{"formula": "Ni2Si", "sg": "Pnma", "case": "Y on Ni's site, the lowest of the inequivalent sites", "xc": "r2SCAN", "q_Bader(Y) [e]": 1.51, "atomic magnetic moment of yttrium [μB]": 0, "relaxation volume [Å^3]": 19.3, "d_min(Y-Ni) [Å]": 2.65, "d_min(Y-Si) [Å]": 2.66}